DFT results

model native oxide of Mo: a-MoO3, 4.1 OH nm⁻², reaction O-H* + Ru(EtCp)2 → O-Ru(EtCp)* + EtCpH (Ru(EtCp)2 = bis(ethylcyclopentadienyl)ruthenium) at a full inhibitor layer of aniline (bound by aniline + OH* → C6H6N* + H2O; 2.7 per nm²), less one molecule per cell,, 10 Pa gas pressure, 1.46 nm² cell
functional: transition-state theory on HSE06-D3(BJ)//r2SCAN+rVV10
remark: not checked against measurements; an unconfirmed saddle; one patch of a glass that a learned potential made; with estimated vibrations
Arrhenius activation energy of the reaction from the adsorbed state (250 °C): 0.63 eV
log10 of the rate constant of the reaction from the adsorbed state in s⁻¹ (250 °C): 6.9
log10 of the reaction probability per collision (250 °C): -13.8

amorphous SiO2 with 4.1 OH per nm², reaction Ru(tmm)(CO)3 → Ru(tmm)(CO)2* + CO (Ru(tmm)(CO)3 = tricarbonyl(trimethylenemethane)ruthenium) at a full inhibitor layer of (dimethylamino)dimethyl(octyl)silane (bound by SiMe2(nOct)(NMe2) + H* → SiC10H23* + C2H7N; 2.8 per nm²), 1.45 nm² cell
functional: HSE06-D3(BJ)//r2SCAN+rVV10
remark: not checked against measurements; from a constrained structure, not a true saddle; one patch of a glass that a learned potential made; the slab has a lower form
transition-state energy (relative to the separated reactants): 3.62 eV
activation barrier (from the adsorbed state): 4.37 eV
shift of the transition-state energy by the inhibitor (inhibited less uninhibited surface, each at its best site): 2.68 eV